Compound	Space group	Method	Result
GaCr3Se5	C2/m	r²SCAN	computed bandgap 0.15 eV
Co2PdSn4Se12	C2/m	r2SCAN+rVV10	3d orbital population per Co atom (occupied states) 7.7; centre of gravity of the occupied Co 3d states with respect to the top of the valence band -1.62 eV; 4d orbital population per Pd atom (occupied states) 9.0; centre of gravity of the occupied Pd 4d states with respect to the top of the valence band -3.11 eV; 5s orbital population per Sn atom (occupied states) 1.3; centre of gravity of the occupied Sn 5s states with respect to the top of the valence band -8.15 eV